| Compound | Case | Functional | Bader charge on the adsorbate (net) [e] | Work function change upon adsorption, ΔΦ [eV] | Highest harmonic vibrational frequency of the adsorbate [1/cm] |
|---|---|---|---|---|---|
| H2O on the TMM-covered Ru(0001) surface (2.9 TMM nm⁻²) | 1.02 nm² cell, tmm: trimethylenemethane | rev-vdW-DF2 | 0.00 | -0.37 | 3764 |